DFT results

SiH3Cl(a) → SiH2Cl(a) + H(a) on Si-terminated NbSi2(10-12) predosed to a coverage of 9.1 Cl atoms/nm², A = 1.53 nm² by r2SCAN+rVV10//rev-vdW-DF2 (remark: the same calculation in rev-vdW-DF2 missed its lab check on clean surfaces' barriers; the layer has a lower arrangement that the search missed; the surface itself rearranges; counts from the reactant's rearranged layer; the top may be too high, as its layer is in a higher form than the reactant's; the search may have missed a lower arrangement of the layer; may include a further rebuilding of the surface; the barrier may be far too high, as the top wasn't joined to the reactant; no saddle, as the path falls straight to the products) -> Ea,app along the proposed path (gas-phase reactant as reference) 0.20 eV
the reaction Ir(EtCp)(CO)2* → Ir(CO)2* + (EtCp)* on Ir(111) precovered with 5.6 NH per nm², 1.61 nm² cell by RPBE//rev-vdW-DF2 (remark: the layer has a lower arrangement that the search missed; the barrier may be too high, as the path starts above the reactants' lowest state; the layer rearranges into a higher form than its reference, and a lower one may exist; the search may have missed a lower arrangement of the layer; no saddle, and the path may rise further) -> Ea,app along the proposed path (gas-phase reactant as reference) 0.70 eV
the reaction Ru(dmbd)(CO)3* → Ru(CO)3* + dmbd* on Ru(0001) precovered with 3.8 CO per nm², 1.59 nm² cell, dmbd: 2,3-dimethylbutadiene by r2SCAN+rVV10//rev-vdW-DF2 (remark: the same calculation in rev-vdW-DF2 missed its lab check on clean surfaces' barriers; the barrier may be far too high, as the top wasn't joined to the reactant; no saddle, as the path falls straight to the products) -> Ea,app along the proposed path (gas-phase reactant as reference) -3.77 eV
SiH2I2* dissociation into SiHI2* and H* on the Si-terminated (112) surface of tetragonal WSi2 with 8.0 preadsorbed Cl atoms per nm², A = 1.24 nm² by r2SCAN+rVV10//rev-vdW-DF2 (remark: the same calculation in rev-vdW-DF2 missed its lab check on clean surfaces' barriers; the layer has a lower arrangement that the search missed; the surface itself rearranges; counts from the reactant's rearranged layer; the top may be too high, as its layer is in a higher form than the reactant's; may include a further rebuilding of the surface; no saddle was found on the path) -> Ea,app along the proposed path (gas-phase reactant as reference) 1.08 eV, ΔE_max of the proposed path (covered − clean surface, gas-phase reference) 1.50 eV
IrCl(CO)3(ads) → Ir(CO)3(ads) + Cl(ads) over Cl-precovered (5.9 per nm²) Al/Ir-terminated IrAl(110), A = 1.02 nm² by optB88-vdW//rev-vdW-DF2 (remark: the same calculation in rev-vdW-DF2 missed its lab check on clean surfaces' barriers; the layer rearranges into a higher form than its reference, and a lower one may exist; the barrier may be far too high, as the top wasn't joined to the reactant; no saddle, as the path falls straight to the products) -> Ea,app along the proposed path (gas-phase reactant as reference) -1.55 eV